Computed values

Crystal, System, Functional, Remark, Result
T-phase (P4mm) BaTiO₃ (001) layer between two grounded Fe (001) contacts, "17-cation-layer film, TiO₂ termination, bcc-Fe strained to the film lattice, abrupt monodomain model", LDA on r2SCAN+rVV10 geometries, "the same calculation in r2SCAN+rVV10 missed its lab check; carriers spilled into the film in r2SCAN+rVV10, so barriers and fields reflect a pinned band edge, not the interface; includes any change in the interface's bonding", change in electron barrier height on polarisation reversal (pointing away from the electrode minus towards it) 0.28 eV
"MFM capacitor at V = 0 (film: Pca21 ZrO₂ (111), both electrodes: WN (0001) with W termination)", "6 cation monolayers, single-domain state, abrupt contacts to NiAs-type WN strained onto the film, P defined relative to centrosymmetric cubic fluorite", TASK on r2SCAN+rVV10 geometries, the same calculation in r2SCAN+rVV10 missed its lab check; includes any change in the interface's bonding, change in electron barrier height on polarisation reversal (pointing away from the electrode minus towards it) -0.66 eV
TiN(001)/P4mm-PbTiO₃(001)/TiN(001) capacitor under short-circuit boundary conditions, "16 cation planes thick, ending in TiO2 below and PbO above, rock-salt TiN strained to fit the film, abrupt single-domain model, at the bottom electrode", TASK on r2SCAN+rVV10 geometries, "the same calculation in r2SCAN+rVV10 missed its lab check; the electrode is strained by up to 8.1%; sensitive to the k-mesh; carriers spilled into the film in r2SCAN+rVV10, so barriers and fields reflect a pinned band edge, not the interface; includes any change in the interface's bonding", change in electron barrier height on polarisation reversal (pointing away from the electrode minus towards it) 0.23 eV
hexagonal wurtzite Al₀.₆₇Sc₀.₃₃N(0001) slab between the Ti-terminated (111) surfaces of two TiN electrodes shorted together, "8 cation planes thick, ordered alloy with zigzag chains of the rarer cation, rock-salt TiN strained to fit the film, single domain, with 1/3 N added for each outermost cation at its top interface, at the top electrode", LDA on r2SCAN+rVV10 geometries, "the same calculation in r2SCAN+rVV10 missed its lab check; the electrode is strained by up to 5.6%; an interface reacted; carriers spilled into the film in r2SCAN+rVV10, so barriers and fields reflect a pinned band edge, not the interface; includes any change in the interface's bonding", change in electron barrier height on polarisation reversal (pointing away from the electrode minus towards it) -1.73 eV
a shorted capacitor of wurtzite ZnO (0001) between Si-ended CoSi2(111) electrodes, "8 cation planes thick, fluorite-type CoSi2 strained to fit the film, abrupt single-domain model", LDA on r2SCAN+rVV10 geometries, "the same calculation in r2SCAN+rVV10 missed its lab check; an electrode reconstructed; carriers spilled into the film in r2SCAN+rVV10, so barriers and fields reflect a pinned band edge, not the interface; includes any change in the interface's bonding", change in electron barrier height on polarisation reversal (pointing away from the electrode minus towards it) -0.82 eV
a shorted capacitor of wurtzite Al0.67Sc0.33N (0001) between Ta-ended TaC(111) electrodes, "8 cation planes thick, ordered alloy with zigzag chains of the rarer cation, rock-salt TaC strained to fit the film, abrupt single-domain model", TASK on r2SCAN+rVV10 geometries, "the same calculation in r2SCAN+rVV10 missed its lab check; carriers spilled into the film in r2SCAN+rVV10, so barriers and fields reflect a pinned band edge, not the interface; includes any change in the interface's bonding", change in electron barrier height on polarisation reversal (pointing away from the electrode minus towards it) 1.33 eV
a shorted capacitor of polar (Pca21) ZrO2 (001) between Cu(111) electrodes, "8 cation planes thick, fcc Cu strained to fit the film, abrupt single-domain model, polarization counted from cubic fluorite", PBEsol with a finer k-mesh on r2SCAN+rVV10 geometries, the same calculation in r2SCAN+rVV10 missed its lab check; includes any change in the interface's bonding, change in electron barrier height on polarisation reversal (pointing away from the electrode minus towards it) -0.29 eV
slab of Pca2_1 Hf₀.₅Zr₀.₅O₂(001) in contact on both sides with the (001) surface of short-circuited copper electrodes, "8 cation layers thick, ordered alloy, fcc Cu strained to match the film, abrupt interfaces, single domain, polarization relative to cubic fluorite", RPBE on r2SCAN+rVV10 geometries, the same calculation in r2SCAN+rVV10 missed its lab check; includes any change in the interface's bonding, change in electron barrier height on polarisation reversal (pointing away from the electrode minus towards it) -0.06 eV
a shorted capacitor of tetragonal (P4mm) BaTiO3 (001) between SrO-ended SrRuO3(001) electrodes, "17 cation planes thick, ending in TiO2, cubic perovskite SrRuO3 strained to fit the film, abrupt single-domain model", RPBE on r2SCAN+rVV10 geometries, the same calculation in r2SCAN+rVV10 missed its lab check; a band edge may be pinned at the Fermi level; includes any change in the interface's bonding, change in electron barrier height on polarisation reversal (pointing away from the electrode minus towards it) 0.66 eV
BaTiO₃(001) thin-film capacitor (polar tetragonal P4mm phase) with Ir-terminated IrAl(001) electrodes at zero bias (short circuit), "16 cation planes thick, ending in TiO2 below and BaO above, CsCl-type IrAl strained to fit the film, abrupt single-domain model, at the bottom electrode", spin-polarized r2SCAN+rVV10 on geometries relaxed without spin, "the same calculation in r2SCAN+rVV10 missed its lab check; the electrode is strained by up to 6.2%; carriers spilled into the film in r2SCAN+rVV10, so barriers and fields reflect a pinned band edge, not the interface; includes any change in the interface's bonding", change in electron barrier height on polarisation reversal (pointing away from the electrode minus towards it) 0.50 eV
shorted metal-ferroelectric-metal structure of Pca2_1 Hf₀.₅Zr₀.₅O₂(001) with W(110) as top and bottom electrodes, "8 cation planes thick, ordered alloy, bcc W strained to fit the film, abrupt single-domain model, polarization counted from cubic fluorite, with 1 O removed for each outermost cation at its top interface, at the top electrode", r2SCAN+rVV10, this method missed its lab check; includes any change in the interface's bonding, "change in electron barrier height on polarisation reversal (pointing away from the electrode minus towards it) 1.04 eV; electron barrier for polarization away from the electrode minus that for polarization toward it, with the difference scaled to a thick film 1.10 eV; effective screening length 0.089 Å"
"short-circuited MIM structure (insulator: wurtzite AlN(0001), electrodes: NbN(110))", "8-cation-layer monodomain film, abrupt interfaces, NaCl-type NbN strained to match", RPBE on r2SCAN+rVV10 geometries, the same calculation in r2SCAN+rVV10 missed its lab check; includes any change in the interface's bonding, change in electron barrier height on polarisation reversal (pointing away from the electrode minus towards it) 0.66 eV
shorted metal-ferroelectric-metal structure of Pca2_1 Hf₀.₅Zr₀.₅O₂(111) with Ru(0001) as top and bottom electrodes, "6 cation planes thick, ordered alloy, hcp Ru strained to fit the film, abrupt single-domain model, polarization counted from cubic fluorite, with 1/2 O added for each outermost cation at its top interface, at the top electrode", TASK on r2SCAN+rVV10 geometries, the same calculation in r2SCAN+rVV10 missed its lab check; includes any change in the interface's bonding, change in electron barrier height on polarisation reversal (pointing away from the electrode minus towards it) -0.11 eV
a shorted capacitor of tetragonal (P4mm) PbZr0.5Ti0.5O3 (001) between NiO2-ended LaNiO3(001) electrodes, "17 cation planes thick, ending in PbO, ordered alloy, cubic perovskite LaNiO3 strained to fit the film, abrupt single-domain model", r2SCAN+rVV10, "this method missed its lab check; the electrode is strained by up to 5.1%; sensitive to spin; carriers spilled into the film in r2SCAN+rVV10, so barriers and fields reflect a pinned band edge, not the interface; includes any change in the interface's bonding", "change in electron barrier height on polarisation reversal (pointing away from the electrode minus towards it) 1.44 eV; electron barrier for polarization away from the electrode minus that for polarization toward it, with the difference scaled to a thick film 1.70 eV; effective screening length 0.089 Å"
shorted metal-ferroelectric-metal structure of Pca2_1 ZrO₂(001) with Ti(0001) as top and bottom electrodes, "8 cation monolayers, misfit taken up by straining the hcp Ti, atomically abrupt interfaces, no domain walls, polarization referred to the cubic fluorite structure", PBEsol on r2SCAN+rVV10 geometries, the same calculation in r2SCAN+rVV10 missed its lab check; includes any change in the interface's bonding, change in electron barrier height on polarisation reversal (pointing away from the electrode minus towards it) 0.05 eV
"MFM capacitor at V = 0 (film: Pca21 HfO₂ (001), both electrodes: TaN (111) with N termination)", "8 cation monolayers, rocksalt TaN epitaxially strained to the ferroelectric, atomically sharp interfaces, monodomain, P referenced to the Fm-3m fluorite phase", RPBE on r2SCAN+rVV10 geometries, the same calculation in r2SCAN+rVV10 missed its lab check; an electrode reconstructed; includes any change in the interface's bonding, change in electron barrier height on polarisation reversal (pointing away from the electrode minus towards it) -1.46 eV
shorted metal-ferroelectric-metal structure of Pca2_1 Hf₀.₅Zr₀.₅O₂(001) with Mo(110) as top and bottom electrodes, "8 cation planes thick, ordered alloy, bcc Mo strained to fit the film, abrupt single-domain model, polarization counted from cubic fluorite, with 1/2 O removed and 1/2 N added for each outermost cation at its top interface, at the bottom electrode", PBEsol on r2SCAN+rVV10 geometries, the same calculation in r2SCAN+rVV10 missed its lab check; includes any change in the interface's bonding, change in electron barrier height on polarisation reversal (pointing away from the electrode minus towards it) 0.18 eV
T-phase (P4mm) BaTiO₃ (001) layer between two grounded Pt (001) contacts, "9 cation planes thick, ending in BaO, fcc Pt strained to fit the film, abrupt single-domain model", TASK on r2SCAN+rVV10 geometries, the same calculation in r2SCAN+rVV10 missed its lab check; the film is so thin that its interfaces distort its middle; includes any change in the interface's bonding, change in electron barrier height on polarisation reversal (pointing away from the electrode minus towards it) -0.29 eV
short-circuited SrNbO₃/PbZr₀.₅Ti₀.₅O₃/SrNbO₃ (001) capacitor with a tetragonal P4mm film and NbO₂-terminated electrodes, "17 cation planes thick, ending in PbO, ordered alloy, cubic perovskite SrNbO3 strained to fit the film, abrupt single-domain model", RPBE on r2SCAN+rVV10 geometries, "the same calculation in r2SCAN+rVV10 missed its lab check; sensitive to spin; carriers spilled into the film in r2SCAN+rVV10, so barriers and fields reflect a pinned band edge, not the interface; includes any change in the interface's bonding", change in electron barrier height on polarisation reversal (pointing away from the electrode minus towards it) 0.49 eV
wurtzite Al₀.₆₇Sc₀.₃₃N(0001) capacitor with short-circuited Al(111) electrodes, "8 cation planes thick, ordered alloy with zigzag chains of the rarer cation, fcc Al strained to fit the film, abrupt single-domain model, with 1/3 N removed and 1/3 O added for each outermost cation at its top interface, at the bottom electrode", RPBE on r2SCAN+rVV10 geometries, the same calculation in r2SCAN+rVV10 missed its lab check; an electrode reconstructed; includes any change in the interface's bonding, change in electron barrier height on polarisation reversal (pointing away from the electrode minus towards it) -0.18 eV
BaTiO₃(001) thin-film capacitor (polar tetragonal P4mm phase) with Co-terminated CoAl(001) electrodes at zero bias (short circuit), "17 cation-containing layers, BaO facing the electrodes, CoAl of CsCl type strained into registry with the film, atomically abrupt, monodomain", spin-polarized r2SCAN+rVV10 on geometries relaxed without spin, "the same calculation in r2SCAN+rVV10 missed its lab check; sensitive to spin; carriers spilled into the film in r2SCAN+rVV10, so barriers and fields reflect a pinned band edge, not the interface; includes any change in the interface's bonding", change in electron barrier height on polarisation reversal (pointing away from the electrode minus towards it) 0.31 eV
T-phase (P4mm) PbTiO₃ (001) layer between two grounded Pt (001) contacts, "17 cation planes thick, ending in TiO2, fcc Pt strained to fit the film, abrupt single-domain model, with Nb in place of all the outermost cations at its top interface, at the top electrode", RPBE on r2SCAN+rVV10 geometries, the same calculation in r2SCAN+rVV10 missed its lab check; includes any change in the interface's bonding, change in electron barrier height on polarisation reversal (pointing away from the electrode minus towards it) -0.29 eV
short-circuited NiAl(110)/ZrO₂(001)/NiAl(110) capacitor with a ferroelectric Pca2_1 film, "8 cation monolayers, single-domain state, abrupt contacts to CsCl-type NiAl strained onto the film, P defined relative to centrosymmetric cubic fluorite", RPBE on r2SCAN+rVV10 geometries, the same calculation in r2SCAN+rVV10 missed its lab check; the electrode is strained by up to 7.8%; an electrode reconstructed; includes any change in the interface's bonding, change in electron barrier height on polarisation reversal (pointing away from the electrode minus towards it) 0.35 eV
TiC(001)/P4mm-BaTiO₃(001)/TiC(001) capacitor under short-circuit boundary conditions, "16 cation planes thick, ending in TiO2 below and BaO above, rock-salt TiC strained to fit the film, abrupt single-domain model, at the top electrode", LDA on r2SCAN+rVV10 geometries, "the same calculation in r2SCAN+rVV10 missed its lab check; the electrode is strained by up to 8.2%; a band edge may be pinned at the Fermi level; sensitive to the k-mesh; carriers spilled into the film in r2SCAN+rVV10, so barriers and fields reflect a pinned band edge, not the interface; includes any change in the interface's bonding", change in electron barrier height on polarisation reversal (pointing away from the electrode minus towards it) -0.31 eV
a shorted capacitor of wurtzite GaN (0001) between NiAl(110) electrodes, "8 cation planes thick, CsCl-type NiAl strained to fit the film, abrupt single-domain model", RPBE on r2SCAN+rVV10 geometries, "the same calculation in r2SCAN+rVV10 missed its lab check; a band edge is near the Fermi level in r2SCAN+rVV10, so carriers may spill into the film; includes any change in the interface's bonding", change in electron barrier height on polarisation reversal (pointing away from the electrode minus towards it) -0.78 eV
hexagonal wurtzite AlN(0001) slab between the Co-terminated (001) surfaces of two CoSi₂ electrodes shorted together, "t = 8 cation planes, CoSi₂ (C1, fluorite) strained to film, abrupt, single-domain", LDA on r2SCAN+rVV10 geometries, the same calculation in r2SCAN+rVV10 missed its lab check; an electrode reconstructed; includes any change in the interface's bonding, change in electron barrier height on polarisation reversal (pointing away from the electrode minus towards it) 1.29 eV
wurtzite Al₀.₆₇Sc₀.₃₃N(0001) capacitor with short-circuited Ta(111) electrodes, "8 cation planes thick, ordered alloy with zigzag chains of the rarer cation, bcc Ta strained to fit the film, single domain", RPBE on r2SCAN+rVV10 geometries, the same calculation in r2SCAN+rVV10 missed its lab check; the electrode is strained by up to 5.3%; an electrode reconstructed; an interface reacted; includes any change in the interface's bonding, change in electron barrier height on polarisation reversal (pointing away from the electrode minus towards it) 0.44 eV
(0001)-oriented WZ Al₀.₆₇Sc₀.₃₃N between two shorted SrMoO₃(001) electrodes terminated by SrO planes, "8 cation planes thick, ordered alloy with zigzag chains of the rarer cation, cubic perovskite SrMoO3 strained to fit the film, abrupt single-domain model", r2SCAN+rVV10, "this method missed its lab check; an electrode reconstructed; sensitive to spin; carriers spilled into the film in r2SCAN+rVV10, so barriers and fields reflect a pinned band edge, not the interface; includes any change in the interface's bonding", "change in electron barrier height on polarisation reversal (pointing away from the electrode minus towards it) 2.76 eV; electron barrier for polarization away from the electrode minus that for polarization toward it, with the difference scaled to a thick film 4.75 eV; effective screening length 0.198 Å"
short-circuited SrRuO₃/PbTiO₃/SrRuO₃ (001) capacitor with a tetragonal P4mm film and RuO₂-terminated electrodes, "21 cation planes with PbO outermost, SrRuO₃ (Pm-3m perovskite) strained to the film's in-plane cell, sharp-interface monodomain model", spin-polarized r2SCAN+rVV10 on geometries relaxed without spin, "the same calculation in r2SCAN+rVV10 missed its lab check; carriers spilled into the film in r2SCAN+rVV10, so barriers and fields reflect a pinned band edge, not the interface; includes any change in the interface's bonding", change in electron barrier height on polarisation reversal (pointing away from the electrode minus towards it) 1.37 eV
a shorted capacitor of wurtzite GaN (0001) between Zr(0001) electrodes, "8 cation planes thick, hcp Zr strained to fit the film, single domain", PBEsol with a finer k-mesh on r2SCAN+rVV10 geometries, the same calculation in r2SCAN+rVV10 missed its lab check; an electrode reconstructed; an interface reacted; includes any change in the interface's bonding, change in electron barrier height on polarisation reversal (pointing away from the electrode minus towards it) -1.14 eV
shorted metal-ferroelectric-metal structure of Pca2_1 Hf₀.₅Zr₀.₅O₂(001) with V(110) as top and bottom electrodes, "single-domain cation-ordered film of 8 cation layers, sharp interfaces, bcc V electrodes strained to the film lattice, P relative to cubic fluorite", LDA on r2SCAN+rVV10 geometries, the same calculation in r2SCAN+rVV10 missed its lab check; includes any change in the interface's bonding, change in electron barrier height on polarisation reversal (pointing away from the electrode minus towards it) 0.40 eV
a shorted capacitor of tetragonal (P4mm) KNbO3 (001) between SrO-ended SrVO3(001) electrodes, "17 cation planes thick, ending in NbO2, cubic perovskite SrVO3 strained to fit the film, abrupt single-domain model", RPBE on r2SCAN+rVV10 geometries, "the same calculation in r2SCAN+rVV10 missed its lab check; sensitive to the k-mesh; carriers spilled into the film in r2SCAN+rVV10, so barriers and fields reflect a pinned band edge, not the interface; includes any change in the interface's bonding", change in electron barrier height on polarisation reversal (pointing away from the electrode minus towards it) 0.12 eV